Computed values

DFT (r2SCAN) predicts that Co2Pt2GeSi (P4mm) has a mean Bader charge on cobalt atoms of -0.03 e, a mean Bader charge on platinum atoms of -0.62 e, a mean Bader charge on germanium atoms of 0.29 e and a mean Bader charge on silicon atoms of 1.00 e. r2SCAN+U predicts that orthorhombic NH4MoO6I (No. 33) has a Bader volume averaged over N sites of 16.5 Å^3, a Bader volume averaged over H sites of 2.7 Å^3, a Bader volume averaged over Mo sites of 9.0 Å^3, a Bader volume averaged over I sites of 15.5 Å^3 and a Bader volume averaged over O sites of 15.6 Å^3. DFT (r2SCAN) gives orthorhombic BaCa6Mg6 intermetallic (No. 71) a L* (CIELAB colour) of 86, a CIELAB a* of 5, a CIE b* of 6 and a metric chroma C*ab of 8. DFT (r2SCAN) predicts that LaCu2Al4 (Pnma) has a shortest Cu–Al bond length of 2.41 Å and a shortest La–Al bond length of 3.21 Å. DFT (r2SCAN) predicts that cubic MoNi4Pd intermetallic (No. 216) has a volume-normalised absorption cross-section of a small spherical particle in water over 400–700 nm of 10 μm²/μm³ and a volume-normalised absorption cross-section of a small spherical particle in water over 700–1350 nm of 2.4 μm²/μm³. hybrid DFT (HSE06) predicts that monoclinic copper neptunium iodide (Cu2NpI6) (No. 12) has a theoretical energy band gap of 0.0 eV. r2SCAN+U predicts that Bi2NiTcO6 (P21/c) has a mean Bader charge on bismuth atoms of 1.98 e, a mean Bader charge on nickel atoms of 1.34 e, a mean Bader charge on technetium atoms of 2.05 e and a mean Bader charge on oxygen atoms of -1.22 e. DFT (r2SCAN) gives YBi2InO6 (P21/c) a band-gap shift per unit pressure of 18.2 meV/GPa, a theoretical volume deformation potential of the band gap aV of -2.46 eV, a theoretical V(∂Eg^dir/∂V) of -2.88 eV and a bulk modulus B of 135 GPa. DFT (r2SCAN) predicts that orthorhombic TiPN3 (No. 38) has an electron effective mass along [010] of 0.56 m0, an effective mass of electrons along the crystallographic a axis of 0.70 m0 and a me*[001] of 17 m0. r2SCAN+U gives orthorhombic barium nickel scandium oxide (BaNi2Sc8O15) (No. 36) a mean Bader charge on barium atoms of 1.64 e, a mean Bader charge on nickel atoms of 1.26 e, a mean Bader charge on scandium atoms of 2.07 e and a mean Bader charge on oxygen atoms of -1.38 e. r2SCAN shifted to the HSE06 gap gives trigonal lithium bismuth mercury fluoride (LiBiHgF6) (No. 163) a long-wavelength refractive index of 1.70, an ion-clamped dielectric constant of 2.87, a n(589 nm) of 1.73, a double refraction at long wavelengths of 0.014, a birefringence (λ = 589 nm) of 0.013 and a νd of 31. r2SCAN+rVV10 predicts that monoclinic cesium scandium neptunium telluride (Cs2Sc2NpTe6) (No. 12) has an electron band mass of 3.90 m0.